Simulation summary

When ScZn2LiSe4 in #121 (at a pressure of 1 GPa) is calculated with PBEsol0, the calculated energy band gap is 3.9 eV.
We ran WC on copper trifluoride in #167 (+2.4% biaxial strain in (10-10), no Poisson relaxation) (remark: doubtful: the pseudopotential, basis or grid may have caused an error; without LO-TO splitting) and found that its top zone-centre optical mode is 535 cm-1.
We ran r2SCAN meta-GGA on In2YCsI4Br2 in #1 (+1% uniaxial strain parallel to [001]) and found that its lowest zone-center optical phonon frequency (negative if imaginary) is 25.03 cm-1 and its polarization-averaged long-wavelength refractive index is 1.962.
We ran optB86b-vdW on In2Al2P3As in R3m (+3% biaxial strain in the (0001) plane, other dimensions held) and found that its calculated energy band gap is 0.5 eV.
When NiAs-type palladium monotelluride (-2.25% uniaxial strain parallel to [0001]) is calculated with r2SCAN meta-GGA, the average DOS within approximately ±0.2 eV of the Fermi level is 0.507 states/eV per atom, the ⟨vF⟩ is 5.904 10⁵ m/s, the strain energy per atom is 3.503 meV/atom and the uniaxial stress σ (positive in tension) is -2.428 GPa.
When CoV3Hf2 in #166 (-2% uniaxial strain parallel to [11-20]) is calculated with HSE06 hybrid DFT, the average DOS within approximately ±0.2 eV of the Fermi level is 0.293 states/eV per atom, the strain energy per atom is 3.067 meV/atom and the uniaxial stress σ (positive in tension) is -3.118 GPa.
We ran HSE06 hybrid DFT on Na2Te5 in #12 and found that its ΔHf is -0.4 eV/atom.
When Hf2TiMnAl3 in P6mm (+2% uniaxial strain along [11-20]) is calculated with r2SCAN meta-GGA (remark: doubtful), the average DOS within approximately ±0.2 eV of the Fermi level is 0.457 states/eV per atom, the DOS spin polarization near EF is 35.84 %, the maximum local spin moment is 3.437 Bohr magnetons, the strain energy per atom is 3.656 meV/atom and the uniaxial stress σ (positive in tension) is 3.327 GPa.
We ran r2SCAN meta-GGA on lithium tetraselenophosphate in #215 and found that its cell volume per atom is 30 Å3/atom.
When Rb2CuAgZn2Se4 in C2/m is calculated with HISS, the hole conductivity effective mass (directional harmonic mean) is 0.798 mₑ, the G_VRH is 6.83 GPa, the aggregate Young's modulus Y (VRH) is 18.37 GPa, the highest Gamma-point phonon wavenumber of the calculated cell is 310.6 cm-1, the Poisson's ratio (Voigt–Reuss–Hill average) is 0.346 and the vL (polycrystal) is 2.462 km/s.
We ran r2SCAN+rVV10 on NiO2F2 in #2 (-1.2% uniaxial strain parallel to [010]) and found that its strain energy per atom is 0.418 meV/atom and its uniaxial stress σ (positive in tension) is -1.042 GPa.
When AlCuNiZr in #216 is calculated with DFT (PBEsol), the c44 is 62.76 GPa, the ħω_p (directional average) is 3.476 eV, the ⟨ρλ⟩ (orientational average) is 16.92 10⁻¹⁶ Ω m², the Poisson's ratio (Voigt–Reuss–Hill average) is 0.350, the vL (polycrystal) is 5.655 km/s and the shear sound speed (polycrystalline) is 2.717 km/s.